Simulation summary

amorphous indium gallium oxide with an atomic In:Ga ratio of 2:1, O atom (bonded to 3 In and 1 Ga; 3.36 Å from the defect) at an O vacancy holding two H (charge +2; as one H on metal and a hydroxyl; the missing O was bonded to 1 In and 2 Ga; nearest metals Ga at 1.8 Å, Ga at 2.0 Å, In at 2.6 Å, In at 3.3 Å and In at 3.3 Å) by LAK on r²SCAN geometries (remark: such values missed their lab check; a learned potential made the glass; includes a lasting rearrangement of the glass) => ¹⁷O C_Q -2.04 MHz
m-hafnium oxide, defect pair of In incorporated on the Hf sublattice and Nb incorporated on the Hf sublattice, q = -1, S = 1/2, approximately C1 symmetry by DD-PBE0 on HSE06 geometries => total net spin on hafnium atoms 0.03 electrons, total net spin on indium atoms 0.00 electrons, total net spin on niobium atoms 0.77 electrons, total net spin on oxygen atoms 0.19 electrons
reaction Rh(EtCp)(chd)(g) + 14 H2O(g) → Rh(s) + C6H6(g) + 7 CO2(g) + 39/2 H2(g), chd: 1,3-cyclohexadiene by RPBE//rev-vdW-DF2 (remark: this method missed its lab check, putting depositions too far uphill) => reaction energy from total electronic energies 5.68 eV, reaction Gibbs energy at 200 °C with all gaseous species at partial pressures of 1 bar -4.37 eV, reaction Gibbs energy at 300 °C with all gaseous species at partial pressures of 1 bar -5.74 eV, reaction Gibbs energy at 400 °C with all gaseous species at partial pressures of 1 bar -7.16 eV
substitutional H on one Si site 1.9 Å below the Si-terminated TaSi$_2$(10$\bar{1}$2) surface, H at the side of the vacancy, vacancy formation included by RPBE on rescaled rev-vdW-DF2 geometries (remark: the same calculation in rev-vdW-DF2 missed its lab check on pure metals; metastable, as a structure with a displaced host atom lies over 1 eV lower) => substitutional formation energy of H on the Si site relative to ½ H$_2$(g) and bulk Si 2.55 eV, energy change on moving the impurity to this site from an equivalent site 4.2 Å below the surface 0.12 eV
clean (0001) surface of cobalt, surface Co atom (bonded to 9 Co, and to Hf of the adsorbate; 0.2 Å below the adsorbate-free surface's top heavy atom) beside intact adsorbed HfBr4, areal coverage of 1.19 per square nanometer by r²SCAN ΔSCF on r²SCAN+rVV10 geometries (remark: its lab check passed, but had no case like this; its calibration, in a metal, may not carry over; about the mean of a spin-split line) => Co 2p3/2 core-level binding energy relative to E$_F$ (calibrated against one experimental peak) 778.54 eV
amorphous In-Zn oxide (In:Zn = 1:3), O atom (bonded to 2 In and 2 Zn; 3.26 Å from the defect) at an O vacancy (charge 0; the missing O was bonded to 2 In and 2 Zn; nearest metals In at 1.5 Å, In at 2.0 Å, Zn at 2.5 Å, Zn at 2.9 Å and Zn at 3.0 Å) by r2SCAN (remark: not checked against measurements; a learned potential made the glass; includes a lasting rearrangement of the glass; with the core hole its sign may differ) => initial-state ΔBE(O 1s) vs. the O mean in the defect-free film 0.54 eV, ΔE$_B$(O 1s, initial state) with respect to the same site in the defect-free cell -0.06 eV
monoclinic zirconia, defect pair of Ga incorporated on the Zr sublattice and a F interstitial defect, ground-state structure at each charge state q by DD-r²SCAN (remark: not checked against measurements) => relaxation volume in charge state -2 with the Fermi level at the valence band maximum -2.0 Å^3, defect relaxation volume in charge state -2 at E$_F$ = E$_{CBM}$ -2.6 Å^3, gradient of formation energy against tensile biaxial strain, (001) plane, charge -2, p-type limit (E$_F$ at VBM) 105 meV/%, first derivative of the defect formation energy with respect to tensile strain, [100] uniaxial stress, q = -2, Fermi level pinned at the top of the valence band 45 meV/%
amorphous indium zinc oxide with an atomic In:Zn ratio of 1:5, Zn atom (neighbours O at 1.89 and 1.89 Å; H at 1.60 Å; nearest metal Zn at 2.81 Å; 1.6 Å from the defect) at an O vacancy holding two H (charge 0; as two H on metals; the missing O was bonded to 2 In and 2 Zn; nearest metals Zn at 1.9 Å, In at 2.2 Å, In at 2.5 Å, Zn at 2.7 Å and Zn at 3.6 Å) by HSE06 on r²SCAN geometries (remark: such values missed their lab check; a learned potential made the glass) => nuclear quadrupole coupling constant C_Q of ⁶⁷Zn 55.5 MHz, η$_Q$ 0.31
aqueous substitution reaction between CH$_3$COOH and Si(OH)$_3$(N(SiH$_3$)$_2$) yielding Si(OH)$_3$(OC(O)(CH$_3$)) and SiH$_3$(NHSiH$_3$), undissociated species, c = 1 mol/L, pure H2O as implicit solvent only by PBE0-D3(BJ)/SMD//B3LYP-D4 (remark: checked against only a few measurements) => G(products) − G(reactants) at 25 °C -12.4 kJ/mol
α-cristobalite SiO2(101) with 4.9 single silanols per nm², gain peak (mostly the symmetric C-H stretch of CH3 bonded to Hf) in the infrared difference spectrum (after less before, reacting groups only, field normal to the surface, 20 cm-1 line width) of the step O-H* + HfCp2Me2 → O-Hf(C5H5)2Me* + CH4, 1.6 nm² cell by r²SCAN+rVV10 (remark: such values missed their lab check in r2SCAN+rVV10; the product may have lower forms) => band position (harmonic approximation) 2971 cm-1
H$_3$O⁺-assisted aqueous-phase cleavage of the Si-O bond at Si(OH)$_2$-O in the ring Si(OH)$_2$O(SiH$_2$O)$_4$ by H$_3$PO$_4$, standing for SiO$_2$, 3 additional explicit water molecules, 1 M preassociated etchant, associative pathway by r²SCAN-D4/SMD//B3LYP-D4 (remark: this method missed its lab check; the change with temperature is unreliable) => log10 k (Eyring, per bond, k in s⁻¹, 80 °C, 1 M preassociated etchant) 1.5, log10 k (Eyring, per bond, k in s⁻¹, 160 °C, 1 M preassociated etchant) 1.4
clean (111) surface of iridium, band of the bend of CH bonded to two C, Ir and Pt (mixed with the C-C stretch of CH bonded to two C, Ir and Pt; C-C stretch of C bonded to three C and Pt; the highest in wavenumber of 5 such; one mode per cell) at the reacting site after the step Pt(MeCp)Me3 → C9H15Pt* + H* (Pt(MeCp)Me3 dissociates at a C-H bond of the ring's methyl), cell area 1.0 nm² by PBEsol (remark: not checked against measurements; the product may have lower forms) => infrared intensity per cell for polarization perpendicular to the surface 0.0 km/mol
tetragonal Ru$_2$Al$_3$ (I4/mmm, No. 139), Ag incorporated on the Ru sublattice by RPBE on r²SCAN geometries (remark: not checked against measurements) => defect formation energy of dissolved Ag, chemical potentials fixed by bulk Ag and bulk Ru 1.49 eV
gas-phase abstraction Si(CH3)3(N(CH3)2) + CF3 → Si(CH3)3(N(CH2)(CH3)) + CHF3 by transition-state theory with Eckart tunneling on PW6B95-D3(BJ)//ωB97X-D3(BJ) => log₁₀ of the second-order rate constant (cm³ molecule⁻¹ s⁻¹) in the infinite-pressure limit at 100 °C -14.9, log₁₀ of the second-order rate constant (cm³ molecule⁻¹ s⁻¹) in the infinite-pressure limit at 200 °C -14.8, log₁₀ of the second-order rate constant (cm³ molecule⁻¹ s⁻¹) in the infinite-pressure limit at 300 °C -14.8, log₁₀ of the second-order rate constant (cm³ molecule⁻¹ s⁻¹) in the infinite-pressure limit at 400 °C -14.7
Ag_i in amorphous LaAlO$_3$, q = +1, cell-to-cell mean by r2SCAN (remark: a learned potential made the glass) => atoms-in-molecules charge of Ag in the pre-migration state 0.55 e, net magnetic moment (spin) before the hop 0.0 μB, distance between Ag and the closest neighboring atom in the initial configuration for migration 2.24 Å, E$_{strain}$(IS) of the amorphous host, migration 0.72 eV
trigonal Cu$_2$Al$_3$ (P$\bar{3}$m1, No. 164), unsupported 0.82-nm-thick nanosheet with (11$\bar{2}$0) faces, made, 4 atomic layers thick, [1$\bar{1}$00] transport direction, T = 300 K by RPBE on rescaled r²SCAN geometries (remark: not checked against measurements) => ballistic conductance divided by width (G$_b$/W) 6.32 G₀/nm, Sharvin conductance per unit cross section G$_{Sh}$/A 0.586 ×10¹⁵ S/m², ratio of ballistic conductance per cross-sectional area to that of the bulk 0.948, relative conductivity σ/σ$_{bulk}$ (constant-τ approximation, same τ for both) 0.764
polar o-phase (Pca21) HfO$_2$ (111) film with 6 layers of metal ions and vacuum on both sides, polar axis along c, 1×2 supercell (90 Å²) with 2 OH⁻ adsorbed on the positive surface and 2 H⁺ on the negative surface, 2 La substituting for Hf and 1 oxygen vacancy, dopants in the outermost cation layer of the positive polar surface by one-shot HSE06 on r²SCAN+rVV10 orbitals and geometries (remark: the same calculation in r2SCAN+rVV10 missed its lab check) => segregation energy E$_{seg}$ relative to the centre of the film (negative if favourable) -2.375 eV per La
amorphous InGaZnO4 with 6.9 OH per nm², band of the Si-H stretch of SiH2 bonded to N and O (the higher in wavenumber of 2 such; one mode per cell) at the reacting site before the step O-H* + O-SiH2(NHtBu)* → (O)2SiH2* + tBuNH2 (earlier: SiH2(NHtBu)2 binds at O-H and loses NHtBu as tBuNH2), 1.2 nm² cell by PBEsol (remark: not checked against measurements; one small patch, and a learned potential made the glass; rough, from few k-points) => in-plane IR intensity per cell (x + y) 53 km/mol
2H-aluminum nitride, defect pair of C incorporated on the N sublattice and Sc incorporated on the Al sublattice, charge 0, spin 1/2, about C3v symmetry, nucleus: N with 4 Al at 1.90 to 1.93 Å, 5.13 Å from the atom with the most spin by PBEsol on HSE06 geometries => ¹⁴N Fermi contact hyperfine constant 0.29 MHz, ¹⁴N anisotropic hyperfine constant b (A∥ = a + 2b) 0.27 MHz, ¹⁴N NQCC 0.30 MHz, local spin population from Voronoi analysis 0.004 electrons
amorphous In$_2$O$_3$ capped with amorphous HfO$_2$, O atom (bonded to 4 In at 2.09 to 2.30 Å; 3.8 Å from the defect's centre; 4.8 Å into the amorphous In2O3 from the interface) at an O vacancy (charge +2; 2.6 Å into the amorphous In2O3 from the interface) in a stack by HSE06 (remark: one small model of the interface; includes a wider rearrangement of the stack) => ground-state IAO charge of O -0.81 e
hydroxylated bixbyite In$_2$O$_3$(111) (3.4 bridging OH nm⁻²), reaction O-SnBr3* + H2O → O-SnBr2(OH)* + HBr (co-reactant's ligand exchange; following O-H* + SnBr4 → O-SnBr3* + HBr; the grafted Sn is bonded to one O and one OH of the surface), 1.78 nm² surface cell by r²SCAN+rVV10 (remark: not checked against measurements) => adsorption energy prior to reaction, negative for binding -1.11 eV, energy change on going from the separated reactants to the separated products 0.69 eV, reaction energy to the adsorbed product state, referenced to the separated reactants, before desorption 0.34 eV, energy required to desorb the gaseous product 0.35 eV
sphalerite-type cadmium telluride, Bi incorporated on the Cd sublattice by r²SCAN+rVV10 with HSE06 band edges + a polaron self-interaction correction (remark: spin-orbit coupling matters here, and is left out) => (+/0) thermodynamic transition level above the valence band edge 1.35 eV, (+/0) thermodynamic transition level below the conduction band edge 0.22 eV; vs observed: CdTe (F-43m): defect level above the valence band = 0.71 eV (single crystal, for Bi, donor, Bi on Cd site)
a-WO$_3$, reaction W-O + H2S → W-SH + H-O of one molecule with one W-O bond, transition state for one 1.94 Å W–O bond chosen for a low TS energy, attacked W bonded to 5 O, leaving O bonded to 2 W with a bond angle of 105° by r²SCAN+rVV10 (remark: a learned potential made the glass; other bonds change too; its cells are open ones, with large voids; the attacked bond doesn't fully break) => QTAIM charge of the attacked W center 2.93 e, leaving O Bader charge -1.14 e, Bader charge of the sulfur from the molecule -0.30 e, Bader charge of the transferred hydrogen 0.46 e
galena (PbS) (Fm-3m), Ge on S's site by r²SCAN+rVV10 with HSE06 band edges (remark: a lower state may be missing; such peaks were too low in GaN; this method missed its lab check on levels) => peak emission energy E$_{em}$ for electron capture at charge -1 (if radiative) 0.44 eV
hexagonal vanadium aluminum carbide (P6$_3$/mmc, No. 194), MAX phase, shear system (0001)[2$\bar{1}$$\bar{1}$0], all other stress components held at zero by RPBE (remark: the same calculation in r2SCAN missed its lab check) => ideal shear strength (first maximum of the true stress) 13.8 GPa
diamond cubic Si (Fd-3m), Ga on Si's site next to Te on Si's site, charge 0, spin 1/2, about C3v symmetry, nucleus: Si with 4 Si at 2.35 to 2.36 Å, 3.65 Å from the atom with the most spin, mean of 6 alike by PBEsol on HSE06 geometries (remark: the cell is far too small for this state; sensitive to the k-mesh) => local spin population from Voronoi analysis 0.011 electrons
wurtzite GaN (P63mc), Ca on Ga's site next to interstitial F, charge -2, Cs symmetry, local vibrational mode: the 5th highest of 8 found about its light atoms, mostly of atoms other than the defect's F, in a phonon gap by r2SCAN (remark: its lab check passed, but had no case like this; further local modes may be missing) => harmonic wavenumber ν̃ 479 cm-1, harmonic vibrational frequency with one ¹⁴N atom 2.40 Å from the defect's F replaced by ¹⁵N 474 cm-1
germanium monovacancy near the interface of SiO$_2$ with the (001) face of germanium, 0.8 Å into the Ge from interface 1, at a site bonded to 2 Ge + 2 O by TASK (remark: one site in one model; includes a wider rearrangement of the stack; the carrier is trapped on other atoms nearby; not converged with the cell's size; the same calculation in HSE06 missed its lab check) => energy of the 0/-1 charge transition level above the valence-band maximum of germanium 0.11 eV
BAs:Ge (F-43m, [Ge] = 1.1×10²¹ cm⁻³, 3.12% of the As sublattice), periodically repeated neutral dopants, lattice constants fixed at the undoped r2SCAN values, no SOC by r2SCAN (remark: not checked against measurements) => ΔE$_{VBM}$ (doped minus undoped, host cores aligned) 0.143 eV, band-unfolding weight of the VBM state 97 %, Ge-projected weight of the valence-band edge 4.1 %, CBM energy of the doped crystal relative to the pristine CBM, after alignment at the host cores 0.076 eV, band-unfolding weight of the CBM state 99 %, percentage contribution of germanium to the conduction band minimum (CBM) 1.0 %
Sn at the Σ = 9 (221)[1$\bar{1}$0] symmetric tilt grain boundary in bcc Mo, taking the place of molybdenum atoms, 3.36 solute atoms per square nanometre by LAK + Landauer transport (remark: the same calculation in r2SCAN missed its lab check on pure metals' clean boundaries; may not be converged) => segregation-induced change in GB specific resistance 0.245 fΩ m², specific resistance (resistance × area) 1.19 fΩ m², average electron reflection coefficient 57.8 %, Landauer conductance per unit cross-sectional area 0.4857 ×10¹⁵ S/m²
single Co atom adsorbed on Re(0001) by PBEsol (remark: the same calculation in r2SCAN+rVV10 missed its lab check on metal adatoms) => adsorption energy relative to the free atom (negative = bound) -4.901 eV
HBr on wurtzite ZnO(0001) fluorinated with 5.6 nm⁻² bridging F, coverage 0.92 per nm², reacted: split into Br (on Zn) and H (on O), 1 Br-H bond opened by rev-vdW-DF2//r²SCAN+rVV10 (remark: not checked against measurements; the slab has an unscreened polarization field) => reactive adsorption energy E$_{ads}$ vs. gas-phase adsorbate (more negative = stronger binding) -1.36 eV